Simulation summary

1. Mn-In-Ga compound Mn$_2$InGa$_2$ (space group Cmmm, orthorhombic): r²SCAN (remark: not the ground state; doubtful) ΔH$_f$ -0.04 eV per atom
2. magnesium tantalum oxide (Mg$_2$TaO$_3$) (space group P-3m1, trigonal): MS1 ΔH$_f$ -2.32 eV per atom
3. Al$_4$As$_2$GeSe (space group I-42m, tetragonal): HSE06 ΔH$_f$ -0.53 eV per atom
4. Sn2TeSe6 (space group C2/m): LDA ΔH$_f$ -0.20 eV per atom
5. sodium yttrium scandium telluride (Na$_2$YScTe$_4$) (space group P2/m, monoclinic): PBEsol ΔH$_f$ -1.24 eV per atom
6. lanthanum lutetium cobalt silicide (LaLuCo$_2$Si$_2$) (space group Imma, orthorhombic): PET-OMat-S (machine-learned potential) (remark: doubtful: it relaxed to a cell whose proportions differ from the given one's by over 8%) ΔH$_f$ -0.68 eV per atom
7. titanium arsenide (Ti$_3$As$_4$) (space group I-43d, cubic): LDA (remark: doubtful: it includes the strain energy of another functional's geometry) ΔH$_f$ -0.69 eV per atom
8. ordered In$_{0.5}$Ga$_{0.5}$P$_{0.5}$As$_{0.5}$ (space group P222$_1$, orthorhombic): r²SCAN ΔH$_f$ -0.41 eV per atom
9. cesium potassium indium chloride (CsK$_2$InCl$_6$) (space group R-3, rhombohedral): HSE06 ΔH$_f$ -1.79 eV per atom
10. In$_2$O (diindium monoxide) (space group P6$_3$mc, hexagonal): r²SCAN ΔH$_f$ -0.75 eV per atom
11. ordered BaSe$_{0.5}$Te$_{0.5}$ (space group P4/mmm, tetragonal): PBEsol ΔH$_f$ -1.90 eV per atom
12. calcium magnesium carbide (Ca$_3$MgC$_8$) (space group Immm, orthorhombic): PBEsol ΔH$_f$ 0.23 eV per atom
13. CN$_5$Ta$_6$ (space group P-31m, trigonal): HSE06 ΔH$_f$ -1.11 eV per atom
14. ordered Mg$_{0.5}$Cd$_{0.5}$S$_{0.25}$Se$_{0.5}$Te$_{0.25}$ (space group Amm2, orthorhombic): WC (remark: doubtful: it includes the strain energy of another functional's geometry) ΔH$_f$ -0.83 eV per atom
15. Sn6SiO8 (space group F-43m): r2SCAN+rVV10 (remark: doubtful: it includes the strain energy of another functional's geometry) ΔH$_f$ -1.77 eV per atom
16. ordered MgSb$_{1.25}$As$_{0.75}$ (space group P1, triclinic): WC ΔH$_f$ -0.12 eV per atom
17. AsBaH (space group P2$_1$/m, monoclinic): PBEsol+SOC ΔH$_f$ -0.75 eV per atom
18. ordered Sn$_{0.75}$Ge$_{0.25}$S$_{0.5}$Se$_{1.5}$ (space group P3m1, trigonal): r2SCAN+D3(BJ) ΔH$_f$ -0.39 eV per atom
19. GaAsO$_4$ (gallium(III) arsenate) (space group I4$_1$/amd, tetragonal): PBEsol+D3 ΔH$_f$ -1.38 eV per atom [experiment: GaAsO4 (P3121): formation enthalpy -240.6 kcal/mol (298 K)]
20. Hf-Au-Cu compound HfAuCu (space group P4/nmm, tetragonal): PET-OMat-S (machine-learned potential) ΔH$_f$ -0.35 eV per atom
21. ordered Sn$_{0.4}$Si$_{0.1}$Ge$_{0.5}$ (space group Imm2, orthorhombic): SevenNet-l3i5 (machine-learned potential) ΔH$_f$ 0.04 eV per atom
22. Zr-Ni-Cu-Al compound ZrNiCuAl (space group P-6m2, hexagonal): PBEsol ΔH$_f$ -0.51 eV per atom
23. Ta-Pt-Cu compound TaPtCu$_4$ (space group F-43m, cubic): HSE06 (remark: doubtful: it includes the strain energy of another functional's geometry) ΔH$_f$ -0.18 eV per atom
24. ordered In$_{0.4}$Ga$_{0.2}$Al$_{0.4}$Sb (space group R3m, rhombohedral): PET-OMat-S (machine-learned potential) ΔH$_f$ -0.11 eV per atom